Simulation summary

calcium chromium hydride CaCrH₅ in Pnma by DFT (r2SCAN) -> NN Cr–H separation 1.66 angstrom, NN Ca–H separation 2.36 angstrom